Calculated properties

## Zr-Al compound Zr4Al [I4/m, #87]
r2SCAN+SOC results
DOS near EF (about ±0.2 eV): 1.191 states/eV per atom

## silver tantalate [R-3c, #167], zirconium-on-tantalum substitution, 1 out of 8
DFT-r2SCAN results
lattice parameter a: 5.528 Å
length of lattice vector c: 13.87 Å
mean distance between the dopant and its 6 nearest neighbours: 2.087 Å
per-atom volume change ΔV/V0: 0.702 %

## Ti5Ta3N4 (titanium tantalum nitride) [P4mm, #99], carbon-on-nitrogen substitution (site 4 of 4), 1 out of 16
DFT-PBEsol results
remark: doubtful: the cells may differ in a second way, such as a distortion that only some of them made, so their differences needn't come from the stated change
substitutional energy: 0.58 eV

## HfV6Ge6 [P6/mmm], (10-11) surface, 7.8 Å film
DFT-PBEsol results
electron work function: 4.47 eV

## MnB2TiO6 [R-3], neutral Ti vacancy, 40-atom cell
PBEsol+U results
M_tot per cell: 16 μ_B
largest atomic spin magnetic moment: 4.172 μ_B

## TiPo [P63/mmc, #194], antimony-on-polonium substitution, 1 out of 18
DFT-PBEsol results
remark: doubtful: it relaxed to a cell whose proportions differ from the given one's by over 8%
DOS near EF (about ±0.4 eV): 0.849 states/eV per atom

## WTaSSe3 [P3m1, #156], bismuth-on-tungsten substitution (next to 6 Se), 1 out of 6
r2SCAN+D3(BJ) results
lattice parameter a: 3.407 Å
length of lattice vector c: 25.53 Å
mean distance between the dopant and its 6 nearest neighbours: 2.816 Å
per-atom volume change ΔV/V0: 3.665 %

## ScNiCu [Cmcm], (100) surface, 7.9 Å film
r2SCAN+rVV10 results
electron work function: 4.10 eV

## Heusler GaMnCo2 [Fm-3m, #225], (110) face, 6.0 Å thin film
DFT-PBEsol results
DOS near EF (about ±0.2 eV): 0.975 states/eV per atom
DOS spin polarization near EF: 3.05 %
largest atomic spin magnetic moment: 3.082 μ_B

## ordered Mg0.5Cd0.5Se0.25Te0.75 [R3m, #160], bismuth-on-tellurium substitution (site 1 of 3), 1 out of 12
DFT-PBEsol results
remark: doubtful: the moment doesn't fit the electron count, so bands are partly filled on this k-mesh
M_tot per cell: 0.555 μ_B
largest atomic spin magnetic moment: 0.148 μ_B

## Hg4PoTe3 [Pm-3m, #221]
DFT-PBEsol results
formation energy: -0.05 eV/atom

## Cs2NaGaF6 [R-3m], Hg substituting for Na, 1 in 4
DFT (LDA) results
calculated widest band gap in the vicinity of the Fermi level: 3.142 eV
calculated energy separation between the highest filled and lowest empty states: 0.000 eV

## Ti-Nb compound Ti3Nb2 [I4/mmm, #139], (001) face, 21.8 Å thin film
DFT-r2SCAN results
electron work function: 3.36 eV

## CaRuCoSi2 (calcium ruthenium cobalt silicide) [I-4m2, #119]
DFT-r2SCAN results
DOS near EF (about ±0.2 eV): 0.528 states/eV per atom

## NaAgF2 (sodium silver fluoride) [R-3m, #166], mercury-on-sodium substitution, 1 out of 7
DFT-PBEsol results
remark: doubtful
M_tot per cell: 0.407 μ_B
largest atomic spin magnetic moment: 0.087 μ_B

## K5HBr4 [I4/mmm, #139], (110) face, 13.0 Å thin film
DFT-PBEsol results
EA: 1.38 eV